Calculated properties

aminated monoclinic HfO2(001) with 3.8 × 10¹⁴ cm⁻² bridging NH2 and 3.8 × 10¹⁴ cm⁻² bridging OH, reaction [C6H6N]* + HfCl4 → Cl* + [C6H6N]HfCl3 at a full inhibitor layer of aniline (bound by aniline + NH2* → C6H6N* + NH3; 3.8 per nm²), 1.06 nm² supercell, gas pressure 10 Pa; transition-state theory on optB88-vdW//r2SCAN+rVV10 (remark: not checked against measurements; in the adsorbed product the ligand only bridges to the surface; the slab has a lower form; with estimated vibrations); Ea for desorption of the gaseous product (Arrhenius, 250 °C) 1.47 eV; decadic logarithm of the rate constant for release of the gaseous product from the surface in s⁻¹ at 250 °C 5.1
clean (100) surface of TiN, reaction C2H5S2* → C2H4 + HS* + S* at a full inhibitor layer of 1,2-ethanedithiol (bound by ethanedithiol → C2H5S2* + ½ H2; 3.4 per nm²), 1.78 nm² surface unit cell; RPBE//r2SCAN+rVV10 (remark: r2SCAN+rVV10 missed its lab check on layers' densities and losses; a structure isn't fully relaxed; the reference surface relaxed to a lower form); activation barrier 1.67 eV